First-principles data

crystal; system; theory; remark; result
isolated system of one neutral lutetium atom and one neutral rhenium atom; lowest electronic state found, spin-unrestricted; scalar-relativistic r2SCAN; -; "N_α − N_β at R = 1.6 Å 0.00; N_α − N_β at R = 1.8 Å 2; N_α − N_β at R = 2.2 Å 4"
isolated system of one neutral osmium atom and one neutral thallium atom; lowest electronic state found, spin-unrestricted; scalar-relativistic r2SCAN; spin-contaminated, so the true ground state's may differ; "N_α − N_β at R = 0.45 Å 1; N_α − N_β at R = 1.8 Å 1"
isolated system of one neutral rhenium atom and one neutral thallium atom; lowest electronic state found, spin-unrestricted; scalar-relativistic MP2; unlike r2SCAN's; N_α − N_β at R = 1.4 Å 0.00